crystal  symmetry  case  theory  remark  result
amorphous In-Ga oxide (In:Ga = 1:1)  -  O atom (bonded to 2 In and 1 Ga at 1.92 to 2.10 Å), defect-free, quenched sample 6  HSE06 on r²SCAN geometries  such values missed their lab check; a learned potential made the glass  ¹⁷O C_Q 4.57 MHz
vapor-phase conversion of AlCl3 and GeH3 into AlCl2 and GeH3Cl by an abstraction mechanism  -  -  CCSD(T)//ωB97X-D3(BJ)  -  enthalpy of reaction at 298 K 77.4 kJ/mol
GeSe in non-crystalline form  -  reaction Ge-Ge + H2S → Ge-SH + H-Ge of one molecule with one Ge-Ge bond, at one 2.5 Å bond picked for a low product and as typical, with the attacked Ge bonded to 3 Se and 1 Ge, and the leaving Ge to 4 Ge at angles of 82°, 107° and 112° to the bond, before the molecule comes  r²SCAN+rVV10  a learned potential made the glass  atoms-in-molecules (AIM) charge on the Ge undergoing attack 0.71 e; Bader charge on the leaving Ge atom 0.08 e
amorphous In-Ga-Zn oxide (In:Ga:Zn = 2:1:1)  -  O atom (neighbours Ga at 1.82 Å (which has 4 O), Zn at 1.92 Å (4 O), In at 2.06 Å (5 O)), defect-free, quenched sample 7, 1 eV broadening, energy scale calibrated to ZnO's measured peak  LAK with a full core hole on r²SCAN geometries  not checked against measurements; a learned potential made the glass  absolute height of the 1st of 4 peaks in the oxygen K-edge absorption spectrum 1.26 Mb; O K-edge XANES peak height (absolute cross section, 2nd of 4 peaks) 0.99 Mb; O K-edge absorption cross section at the 3rd of 4 peaks 0.54 Mb; σ_abs at the 4th of 4 O K-edge maxima 0.37 Mb
t-HfO2:Y (P42/nmc) with 6.25% Y on the cation sublattice and 1.56% charge-compensating V_O on the O sublattice  -  epitaxially strained to the (111) plane of the polar phase at +1% biaxial strain, in its own lowest-energy orientation, single Hf30Y2O63 SQS  r2SCAN  the same calculation in r2SCAN+rVV10 missed its lab check; the tetragonal cell is distorted, and is tetragonal only on average  total energy difference with respect to the Pca2_1 ferroelectric film 34.1 meV per formula unit
indium gallium oxide (amorphous, 2 In per 1 Ga)  -  O atom (neighbours Ga at 1.89 Å (which has 4 O), Ga at 2.02 Å (5 O), In at 2.19 Å (7 O), In at 2.23 Å (6 O)), quenched sample no. 2, free of defects, convolved with a 1 eV broadening function, energies calibrated on the observed peak of ZnO  r²SCAN with half a core hole  such values missed their lab check; a learned potential made the glass  O K-edge absorption onset at a cross section of 0.25 Mb 532.22 eV; O K-edge XAS intensity-weighted average energy (IWAE, 528–548 eV) 539.15 eV; oxygen K-edge absorption peak energy (1st of 4 peaks) 533.9 eV; O K-edge NEXAFS peak energy (2nd peak out of 4) 538.4 eV; energy of the 3rd of 4 peaks in the O K-edge XAS spectrum 541.6 eV; O K-edge XANES peak energy (peak 4 of 4) 545.3 eV
Ti on W's site in amorphous W50Si20N30  -  mean over sites  PBEsol on r²SCAN geometries  not checked against measurements; a learned potential made the glass  formation energy of the substitutional atom, bulk Ti and W references -1.88 eV
H-covered Si(001)-2×1  -  reaction GeH3(g) + H* → GeH4(g) (abstraction by a radical) at a surface Ge atom next to Ge, 2.36 nm² cell  HSE06-D3(BJ)//r²SCAN+rVV10 with a ωB97M-V cluster correction  r2SCAN+rVV10 missed its lab check on barriers; no saddle was found  overall barrier Eb (biggest climb from any state to a downstream state, up to and including desorption) 0.28 eV
HfO2  No. 29  La on the Hf site next to La on the Hf site, charge -1, spin 1/2, about C1 symmetry, nucleus: La with 8 O at 2.21 to 3.02 Å, part of the defect, 4.72 Å from the atom with the most spin  DD-PBE0 on HSE06 geometries  this charge is never the stable one; the defect's images may have set the spin's place; the electron may be partly the host's own; the isotropic part lacks core polarization  isotropic hyperfine constant a_iso of ¹³⁹La 27.7 MHz; ¹³⁹La dipolar hyperfine term A_dip (A∥ = A_iso + 2A_dip) 16.4 MHz
AlTiN2  No. 141  interstitial I diffusion, ground state I_N with the N atom pushed out, slow axis [001]  RPBE + harmonic transition-state theory on rescaled r²SCAN geometries and vibrations  not checked against measurements; the small cell strains the interstitial, raising its energy; the small cell strains the saddle, raising its energy; one saddle of the network is mostly a move of host atoms, with an assumed prefactor; a lower path may have been missed; most of the impurity would be trapped at vacancies, so a measured diffusivity would be lower; reaching this path from the most stable site may cost more  log₁₀ D (D in m²/s) at 100 °C -57.9; log₁₀ D (D in m²/s) at 400 °C -35.1; log₁₀ D (D in m²/s) at 800 °C -24.5; apparent activation energy of the diffusion coefficient at 400 °C 3.79 eV; base-10 logarithm of the Arrhenius prefactor for diffusion in m²/s at 400 °C -6.7
bare Co(0001) surface  -  surface Co atom (bonded to 9 Co, and to W of the adsorbate; 0.2 Å below the adsorbate-free surface's top heavy atom) beside reacted WCl6 (split into Cl4W (on Co) and 2 × Cl (on Co)), areal coverage of 1.19 per square nanometer  r²SCAN ΔSCF on r²SCAN+rVV10 geometries  its lab check passed, but had no case like this; its calibration, in a metal, may not carry over; other products may be lower; about the mean of a spin-split line  Co 2p3/2 core-level binding energy relative to EF (calibrated against one experimental peak) 778.67 eV
manganese interstitial in hydrogenated silicon nitride glass (SiN:H), 20 at.% hydrogen  -  total charge +1, EF halfway between the band edges, sample mean over cells with the metal at each cell's lowest-energy site  DD-PBE0 on r²SCAN geometries  not checked against measurements; the glass is a bond-switching model; charge or spin leaves the guest in some cells; the guest binds to a flaw of the glass in some cells  solution energy relative to an isolated Mn atom -1.26 eV
In-Ga-Zn oxide (amorphous, 2:3:1 metal atomic ratio)  -  In atom (bonded to 5 O and 1 H; to 6 O without the defect; 2.44 Å from the defect) at interstitial H (charge -1; as H on metal; nearest metals Zn at 1.7 Å, Zn at 2.0 Å, In at 2.4 Å, In at 2.8 Å and Ga at 3.6 Å)  r2SCAN  such values missed their lab check, which had only other elements; a learned potential made the glass; usually not the lowest form at this charge; includes a lasting rearrangement of the glass  quadrupole coupling constant C_Q of ¹¹⁵In 192 MHz; asymmetry ηQ of the quadrupole coupling tensor 0.47
gaseous CoCl2(PH3)  -  name: dichloro(phosphine)cobalt  binary-encounter-Bethe (BEB) theory on G0W0 levels//ωB97X-D3(BJ)  not checked against measurements  total electron-impact ionization cross section at 70 eV 14.4 Å²; total electron-impact ionization cross section at 100 eV 14.1 Å²; total electron-impact ionization cross section at 200 eV 11.6 Å²; total electron-impact ionization cross section at 500 eV 7.07 Å²; total electron-impact ionization cross section at 1000 eV 4.37 Å²
AlN  -  Mg on the Al site next to Mg on the Al site, lowest formation energy configuration for each q  HSE06  not checked against measurements  trap level Et − Ev (+/0) 0.05 eV; pressure coefficient of the (+1/0) charge transition level with respect to the valence band edge -4 meV/GPa; pressure coefficient of the depth of the (+1/0) charge transition level below the conduction band edge 48 meV/GPa
GaN  -  Sc on the Ga site next to a N vacancy, charge +2, spin 1/2, about Cs symmetry, nucleus: N with 4 Ga at 1.90 to 1.98 Å, 3.73 Å from the atom with the most spin, mean of 4 alike  r²SCAN on HSE06 geometries  -  ¹⁴N nuclear quadrupole coupling constant 0.73 MHz; spin-up minus spin-down electron count in the atom's Voronoi cell 0.035 electrons